r²SCAN run on reduced-density amorphous InGaZnO4 (ρ = 5.24 g cm⁻³), Zn atom (bonded to 4 O; 2.80 Å from the defect) at interstitial H (charge +1; as a hydroxyl; nearest metals Ga at 2.4 Å, Ga at 2.5 Å, Ga at 2.5 Å, Ga at 2.6 Å and Zn at 2.8 Å) (remark: such values missed their lab check; a learned potential made the glass) finished: quadrupole coupling C_Q of ⁶⁷Zn = 49.1 MHz, field-gradient asymmetry η = 0.51